Computed values

[r²SCAN+rVV10] a-HfO2 slab with 6.7 surface OH per nm², reaction [C7H8N]* + HfCl4 → Cl* + [C7H8N]HfCl3 at a full inhibitor layer of p-toluidine (bound by toluidine + OH* → C7H8N* + H2O; 4.2 per nm²), 1.19 nm² periodic slab model (remark: an unconfirmed saddle; one patch of a glass that a learned potential made): partial charge of the reacting N atom at the transition state from Bader analysis = -1.35 e, partial charge of the reacting Cl atom at the transition state from Bader analysis = -0.69 e